RbLiZn$_{2}$O$_{3}$ (space group P4$_{2}$/mnm, tetragonal) by r2SCAN → field gradient Vzz (Rb) -1.98 ×10²¹ V/m², field gradient's asymmetry (Rb) 0.33, quadrupole coupling size (Rb) 6.39 MHz, highest NQR line (Rb) 3.25 MHz, field gradient Vzz (Li) -0.162 ×10²¹ V/m², field gradient's asymmetry (Li) 0.55
Ac3InGa5O14 (space group P321) by r2SCAN → plasma frequency 0.58 eV, rms Fermi velocity 0.61 ×10⁵ m/s, resistivity times mean free path 95.0 ×10⁻¹⁶ Ω m², lowest plasma frequency 0.49 eV, highest plasma frequency 0.74 eV, resistivity times mean free path along best axis 61.2 ×10⁻¹⁶ Ω m²
Na$_{2}$Se$_{2}$O$_{7}$ (space group P-1, triclinic) by r2SCAN → shear modulus 15.8 GPa, Young's modulus 40.3 GPa, Poisson ratio 0.27, density 3.41 g/cm³, hydrostatic bulk modulus 28.8 GPa, universal anisotropy index 1.3
Mg3Ag2Zn9 (space group Immm) by r2SCAN → unscreened plasma energy of free electrons 6.46 eV, least unscreened plasma energy over polarisations 6.07 eV, lowest plasmon 11.33 eV, plasmonic quality −ε1/ε2 at 633 nm 1.1, sunlight absorbed by an opaque piece 20 %, daylight through a 10 nm film 18 %